Task: estimate the r²SCAN result for TlK2CsCl4 (P2/m) ((001) in-plane biaxial strain of +1.6%) (remark: without LO-TO splitting).
Answer: highest optical phonon frequency at Γ 153 cm-1

Q: What does HSE06 give for NiV3Ti2 (R-3m) (remark: without LO-TO splitting)?
A: The highest optical phonon frequency at Γ is 365 cm-1.